Calculations on interstitial H near the interface of HfO2 on In-terminated InAs(001) (6.2 Å into the InAs from interface 1, the upper cation-terminated (001) face of InAs against HfO2, bonded to 1 As at charge +1, bonded to 1 In at charge -1) with HSE06 (remark: one site in one model; one charge is only metastable; its depth differs with its charge; this method missed its lab check) yield a (+1/-1) charge transition level above the VBM of InAs of 0.87 eV, a trap depth below the InAs conduction band edge, +1/-1 transition of -0.63 eV, a (+1/-1) charge transition level above the VBM of amorphous HfO₂ of 3.41 eV, a CTL (+1/-1) depth below the a-HfO₂ CBM of 2.14 eV, a (0/-1) charge transition level above the VBM of InAs of 0.57 eV and a trap depth below the InAs conduction band edge, 0/-1 transition of -0.33 eV.
Calculations on MoO₂Br₂ on CH₃-precovered Mo(321) (7.2 CH₃/nm²) (periodic surface cell of 1.11 square nanometres) with optB88-vdW//rev-vdW-DF2 (remark: the same calculation in rev-vdW-DF2 missed its lab check on clean surfaces; the layer rearranges into a higher form than its reference, and a lower one may exist; the search may have missed a lower arrangement of the layer) yield a chemisorption or physisorption energy (negative if bound) of -3.49 eV.
With r²SCAN ΔSCF on r²SCAN+rVV10 geometries, we obtain for a surface O atom (bonded to H and 2 La, and to Al of the adsorbate; donating an H bond to O; 0.2 Å above the adsorbate-free surface's top heavy atom) beside the adsorbed product of the step O-AlEt2* + H2O → O-AlEt(OH)* + C2H6 (earlier: AlEt3 monomer binds at O-H and loses Et as C2H6) on hydroxylated hexagonal La2O3(0001), with 10.0 OH per nm² (coverage 0.83 per nm²) (remark: its lab check passed, but had no case like this; one of several forms of this termination; the surface is metastable, as it has a lower form; the product may have lower forms; a little less sure, as it converged slowly) an O 1s BE (vs. E_vac of the adsorbate-free surface, one-point calibration to experiment) of 535.32 eV.
Calculations on one impact of a neutral 25 eV Ar atom on bare TiN(100) (incident along the normal, aimed at a point 0.1 Å from the middle of the widest gap between the top atoms, on a line that passes 1.40 Å from N at the top and 1.58 Å from N at the top, slab at 0 K) with r²SCAN molecular dynamics (remark: not checked against measurements; one trajectory, not a mean) yield a number of slab bonds that remain broken of 0.00.
With r²SCAN+rVV10 on rev-vdW-DF2 geometries, we obtain for an ordered monolayer of the carboxylic acid C13H23F3O2 (R-COOH → RCOO* + ½ H2, R = 12,12,12-trifluorododecyl) on pristine (111) facet of Au (4.58 molecules/nm², 1 per cell) (remark: this kind of calculation missed its lab check; such changes were mostly too negative; without the herringbone reconstruction) a ΔWF upon coating of 0.77 eV.
With r2SCAN, we obtain for an O atom (bonded to 1 In and 3 Zn; 3.90 Å from the defect) at an O vacancy holding one H (charge +1; as H on metal; the missing O was bonded to 1 In and 2 Zn; nearest metals Zn at 1.8 Å, In at 2.0 Å, Zn at 2.6 Å, Zn at 3.4 Å and Zn at 3.4 Å) in amorphous InGaZnO_x (In/Ga/Zn molar ratio 2/1/3) (remark: such values missed their lab check; a learned potential made the glass) an oxygen-17 quadrupolar coupling C_Q of -2.89 MHz and an EFG tensor asymmetry of 0.83.
Calculations on the reaction Si2Cl6* → SiCl2SiCl3* + Cl* on Ni-terminated δ-Ni2Si(100) (axes b < a < c) precovered with 1.9 PF3 per nm² (1.05 nm² cell) with r²SCAN+rVV10//rev-vdW-DF2 (remark: the same calculation in rev-vdW-DF2 missed its lab check on clean surfaces' barriers) yield an Ea from the adsorbed reactant of 0.38 eV.
Calculations on (Zn, W)-codoped w-GaN with Zn on 6.25% and W on 2.08% of cation sites (stress-free, one Ga₄₄Zn₃WN₄₈ SQS, homogeneous ferroelectric reversal along the path through the layered-hexagonal nonpolar reference) with HSE06 on r²SCAN+rVV10 geometries (remark: not checked against measurements) yield an energy barrier for polarization reversal of 431.0 meV per formula unit.
With PW6B95-D3(BJ)//ωB97X-D3(BJ), we obtain for the product complex for the gas-phase silylation reaction Ga(CH₃)₃ + Si₂Cl₆ → Ga(SiCl₃)(CH₃)₂ + SiCl₃CH₃ (singlet state) (remark: not checked against measurements) a 298 K enthalpy referenced to the isolated reactants of -91.1 kJ/mol.
With r²SCAN+rVV10, we obtain for the etch step SF4(g) → 3 F (each on 1 Si) + SF (on 1 N), with the surface's Si-N parted, and Si-N and Si-N formed (SF4 breaking its S-F bond) on bare β-Si3N4(0001) (1.50 nm² cell) (remark: the surface is metastable, as it has a lower form) a vacuum-aligned HOMO level of the starting slab of -6.21 eV, an energy of the lowest unoccupied state of the initial slab, referenced to vacuum of -3.34 eV and a Δμ⊥ per cell (initial surface → adsorbed products, outward positive) of 0.03 e Å.
Calculations on Ru(C2H5)Cp(CO)2 adsorbed on Ru(10-15) precovered with 1.8 (Cp) per nm² (1.69 nm² cell) with rev-vdW-DF2 yield a Bader charge on the adsorbate (net) of -0.67 e, a ΔΦ_ads of -0.09 eV and a highest harmonic vibrational frequency of the adsorbate of 3154 cm⁻¹.
Calculations on a surface Zr atom (bonded to 6 O, and to N of the adsorbate; 1.9 Å below the adsorbate-free surface's top heavy atom) beside the adsorbed product of the step O-H* + Hf(NEtMe)4 → O-Hf(NEtMe)3* + HNEtMe on ZrO₂(1̄11) (monoclinic, hydroxylated, 2.3 terminal OH + 2.3 bridging OH + 2.3 H₂O per nm²) (surface coverage 0.75 nm⁻²) with PBEsol ΔSCF on r²SCAN+rVV10 geometries (remark: its lab check passed, but had no case like this; its calibration, in a metal, may not carry over; the product may have lower forms; less sure for a transition metal in a compound) yield a Zr 3d5/2 BE (vs. E_vac of the adsorbate-free surface, one-point calibration to experiment) of 185.85 eV.